## BiSiAsO6 [P312]
r2SCAN results
shear modulus: 95 GPa
Young's modulus of elasticity: 242 GPa